Computed values

WC predicts that the (11-20) surface of Ga5N2PAs2 (space group R3m) (5.5 Å film) (remark: doubtful: it includes the strain energy of another functional's geometry) has an E_surf of 0.59 J m-2.
LDA gives the (11-20) facet of Mg2SeTe (space group R-3m) (10.0 Å slab) (remark: doubtful: it includes the strain energy of another functional's geometry) an E_surf of 0.74 J m-2.